optB88-vdW//r²SCAN+rVV10 gives trimethylaluminium adsorbed on a full inhibitor layer of butanethiol (bound by BuSH → C4H9* + S* + ½ H2; 2.7 per nm²), less one molecule per cell, on bare W(110) surface (1.48 nm² surface unit cell) (remark: not checked against measurements) an energy change on adsorption of the intact molecule (negative if bound) of -1.56 eV. optB88-vdW//r²SCAN+rVV10 predicts that (benzene)(1,3-cyclohexadiene)ruthenium adsorbed on bare Mo(110) (1.12 nm² cell) (remark: not checked against measurements; crowded by its periodic images; the adsorbed molecule has a nearly broken bond) has an energy change on adsorption of the intact molecule (negative if bound) of -4.54 eV. HSE06-D3(BJ)//r²SCAN+rVV10 gives SiH3(NSi2H6) adsorbed on methylated amorphous SiO2 (a model of SiOCH), with 2.8 Si-CH3 and 1.4 OH per nm² (1.45 nm² cell) (remark: not checked against measurements; one patch of a glass that a learned potential made; the slab may have a lower form) an energy change on adsorption of the intact molecule (negative if bound) of -0.73 eV. rev-vdW-DF2//r²SCAN+rVV10 gives bis(cyclopentadienyl)ruthenium adsorbed on a full inhibitor layer of butanal (bound by butanal → C4H7O* + ½ H2; 5.6 per nm²) on clean (100)-oriented TiN surface (1.78 nm² surface unit cell) (remark: not checked against measurements; its electronic state is in doubt) an energy change on adsorption of the intact molecule (negative if bound) of -0.49 eV. optB88-vdW//r²SCAN+rVV10 predicts that tricarbonyl(trimethylenemethane)ruthenium adsorbed on amorphous Si3N4 bearing 4.3 fluorine atoms and 4.3 NH groups per square nanometer (1.16 nm² surface unit cell) (remark: not checked against measurements; one patch of a glass that a learned potential made; the slab has a lower form) has an energy change on adsorption of the intact molecule (negative if bound) of -0.82 eV. ωB97M-V//r²SCAN+rVV10 predicts that butylsilane adsorbed on amorphous Al2O3 with 7.2 OH per 100 Å² of surface (1.11 nm² surface unit cell) (remark: not checked against measurements; includes a surface proton's move; one patch of a glass that a learned potential made; the slab has a lower form) has an energy change on adsorption of the intact molecule (negative if bound) of -0.88 eV. HSE06-D3(BJ)//r²SCAN+rVV10 predicts that tricarbonyl(trimethylenemethane)ruthenium adsorbed on a full inhibitor layer of butylphosphonic acid (bound by BuPO3H2 + OH* → PC4H10O3* + H2O; 3.3 per nm²) on amorphous HfO2 with 6.7 OH per 100 Å² of surface (1.19 nm² surface unit cell) (remark: not checked against measurements; one patch of a glass that a learned potential made) has an energy change on adsorption of the intact molecule (negative if bound) of -0.61 eV. optB88-vdW//r²SCAN+rVV10 gives butanethiol adsorbed on O-precovered Ru(0001) (θ = 0.25 ML, hcp hollows, 2×2 structure) (1.01 nm² surface unit cell) (remark: not checked against measurements) an energy change on adsorption of the intact molecule (negative if bound) of -1.74 eV.